First-principles data

covellite copper monosulfide (#194) by DFT-PBE => density of electronic states g(E) within roughly 0.4 eV on either side of the Fermi level 0.327 states/eV per atom
tetragonal KBa₄Sb₃O (#140) by SevenNet-l3i5 (machine-learned potential) => atomic volume 37.5 Å³ per atom
rhombohedral SrNb₃C₆ (#160) by MACE-MPA-0 (machine-learned potential) => lowest optical phonon frequency at Γ (imaginary shown as negative) 96.15 cm^-1
monoclinic LiBSe₂ (#8), under 5 GPa by DFT-PBEsol => lattice constant a 7.149 Å, b-axis length 3.249 Å, unit-cell edge length c 6.011 Å, density 4.385 g/cm^3, avg. NN distance rNN 2.049 Å, shortest Li–neighbor distance in the first coordination shell 2.457 Å